First-principles data

compound & symmetry & method & remark & result & measured \\
\hline
Sr$_{3}$BiAs & Pmmn & r2SCAN and r2SCAN+rVV10 & - & clamped-ion dielectric permittivity ε(∞) 8.49; refractive index (RI) 2.91; optical anisotropy Δn 0.059; below-bandgap Fresnel reflectance 0.239; electronic polarisability 30.6 Å³ per formula unit; wavenumber of the highest-lying longitudinal polar phonon 184 cm^-1 & - \\
Y$_{2}$MgS$_{4}$ & Cmc2$_{1}$ & HSE06 & - & clamped-ion dielectric permittivity ε(∞) 5.71; refractive index (RI) 2.39; optical anisotropy Δn 0.065; below-bandgap Fresnel reflectance 0.168; electronic polarisability 22.1 Å³ per formula unit & - \\
Ti$_{2}$FeNiSb$_{2}$ & R3m & HSE06 & - & clamped-ion dielectric permittivity ε(∞) 18.6; refractive index (RI) 4.31; optical anisotropy Δn 0.054; below-bandgap Fresnel reflectance 0.389; electronic polarisability 20.8 Å³ per formula unit & - \\
SrCa$_{3}$Si$_{2}$ & Pmc2$_{1}$ & HSE06 & - & clamped-ion dielectric permittivity ε(∞) 11.9; refractive index (RI) 3.46; optical anisotropy Δn 0.106; below-bandgap Fresnel reflectance 0.304; electronic polarisability 32.6 Å³ per formula unit & - \\
AgC6F5 & Cmcm & r2SCAN and r2SCAN+rVV10 & - & clamped-ion dielectric permittivity ε(∞) 3.03; ionic permittivity 0.53; refractive index (RI) 1.74; optical anisotropy Δn 0.307; below-bandgap Fresnel reflectance 0.073; electronic polarisability 14.5 Å³ per formula unit & - \\
Y$_{2}$Mo$_{3}$O$_{12}$ & P$\bar{4}$2$_{1}$m & r²SCAN & - & clamped-ion dielectric permittivity ε(∞) 3.22; ionic permittivity 4.99; refractive index (RI) 1.80; optical anisotropy Δn 0.047; below-bandgap Fresnel reflectance 0.081; electronic polarisability 29.1 Å³ per formula unit & refractive index = 2.031 (tetragonal, at 570 nm, along c) \\
Ag$_{3}$CuIn$_{4}$Te$_{8}$ & P$\bar{4}$ & r2SCAN and r2SCAN+rVV10 & - & clamped-ion dielectric permittivity ε(∞) 10.4; ionic permittivity 2.35; refractive index (RI) 3.23; optical anisotropy Δn 0.007; below-bandgap Fresnel reflectance 0.278; electronic polarisability 94.2 Å³ per formula unit & - \\
InAl$_{11}$O$_{17}$ & P6$_{3}$/mmc & HSE06 & - & clamped-ion dielectric permittivity ε(∞) 3.00; refractive index (RI) 1.73; optical anisotropy Δn 0.016; below-bandgap Fresnel reflectance 0.072; electronic polarisability 29.6 Å³ per formula unit & - \\
Ba$_{2}$InSbSe$_{5}$ & Cmc2$_{1}$ & HSE06 & - & clamped-ion dielectric permittivity ε(∞) 7.46; refractive index (RI) 2.73; optical anisotropy Δn 0.366; below-bandgap Fresnel reflectance 0.215; electronic polarisability 43.9 Å³ per formula unit & - \\
BaAgInF$_{6}$ & P312 & r²SCAN & has imaginary modes & clamped-ion dielectric permittivity ε(∞) 2.23; refractive index (RI) 1.49; optical anisotropy Δn 0.035; below-bandgap Fresnel reflectance 0.039; electronic polarisability 11.6 Å³ per formula unit; wavenumber of the highest-lying longitudinal polar phonon 484 cm^-1 & - \\
BiGa$_{2}$Al(BO$_{3}$)$_{4}$ & C2 & r²SCAN & - & clamped-ion dielectric permittivity ε(∞) 3.63; ionic permittivity 9.33; refractive index (RI) 1.90; optical anisotropy Δn 0.098; below-bandgap Fresnel reflectance 0.097; electronic polarisability 21.3 Å³ per formula unit & - \\
TiCoBi & F$\bar{4}$3m & HSE06 & - & clamped-ion dielectric permittivity ε(∞) 18.7; refractive index (RI) 4.33; optical anisotropy Δn 0.000; below-bandgap Fresnel reflectance 0.390; electronic polarisability 11.0 Å³ per formula unit & - \\
NaCuTe & P4/nmm & r²SCAN & has imaginary modes & clamped-ion dielectric permittivity ε(∞) 7.49; refractive index (RI) 2.74; optical anisotropy Δn 0.285; below-bandgap Fresnel reflectance 0.216; electronic polarisability 11.0 Å³ per formula unit; wavenumber of the highest-lying longitudinal polar phonon 182 cm^-1 & - \\
Ba3Fe3NbSi2O14 & P321 & r2SCAN+U and HSE06 & - & clamped-ion dielectric permittivity ε(∞) 3.61; ionic permittivity 10.9; refractive index (RI) 1.90; optical anisotropy Δn 0.091; below-bandgap Fresnel reflectance 0.096; electronic polarisability 37.1 Å³ per formula unit & - \\
TlGaCl$_{4}$ & Pnma & r2SCAN and r2SCAN+rVV10 & has imaginary modes & clamped-ion dielectric permittivity ε(∞) 3.15; refractive index (RI) 1.77; optical anisotropy Δn 0.054; below-bandgap Fresnel reflectance 0.078; electronic polarisability 17.0 Å³ per formula unit; wavenumber of the highest-lying longitudinal polar phonon 401 cm^-1 & - \\
Dy$_{2}$O$_{2}$(SO$_{4}$) & C2/c & r²SCAN & - & clamped-ion dielectric permittivity ε(∞) 3.54; ionic permittivity 9.29; refractive index (RI) 1.88; optical anisotropy Δn 0.082; below-bandgap Fresnel reflectance 0.093; electronic polarisability 11.5 Å³ per formula unit & - \\